First-principles data

r2SCAN+rVV10 with HSE06 band edges gives Pmn21 WTe2(001) on R-3 CaSnO3(01-12) (remark: this method failed a lab check: a barrier's change between two metals on one substrate) an n-type barrier height of 2.47 eV and a p-type barrier height of 2.33 eV.